Computed values

Compound & Symmetry & Case & Functional & Remark & Maximum site-projected spin moment [μ_B] \\
\hline
RbScSe$_{2}$O$_{6}$ & P6$_{3}$mc & F-on-O substitution (F$_{\mathrm{O}}$) (4-fold site), on 1 of 24 sublattice sites & HSE06 hybrid DFT & doubtful & 0.200 \\